clean wz-ZnO(101̄0) surface, C atom (in C2H6Ga; bonded to 3 H and Ga; one of 2 alike) of the adsorbed product of the step GaMe3 → GaMe2* + Me*, adsorbed at a surface density of 0.75 × 10¹⁴ per cm² / r²SCAN+rVV10 (remark: the product may have lower forms) / shortest bond length C-H: 1.09 Å / longest bond length C-H: 1.10 Å / bond length C-Ga: 1.97 Å / height above the adsorbate-free surface's top heavy atom: 2.5 Å